Simulation summary

Cl-decorated (11-23)[1-100] symmetric tilt grain boundary in hcp Ru, solute coverage of 1.21 nm⁻² by RPBE (remark: the same calculation in r2SCAN missed its lab check) => segregation energy from its most stable site in bulk Ru (negative if bound) (most stable site) -2.00 eV